First-principles data

When a surface Ge atom (bonded to H, Si and Ge, and to O of the adsorbate; level with the adsorbate-free surface's top heavy atom) beside reacted O3 (split into O (on Si) and O2 (on Ge and Si)) on H-terminated Si0.5Ge0.5(100)-(2×1) (one H per dimer atom) (coverage 0.82 per nm²) is calculated with r2SCAN+rVV10 (remark: one random arrangement of the alloy; other products may be lower), the bonded Ge–H distance is 1.54 Å, the bonded Ge–Si distance is 2.38 Å, the r(Ge-Ge) is 2.44 Å and the Ge(surface)-O(adsorbate) bond distance is 1.84 Å.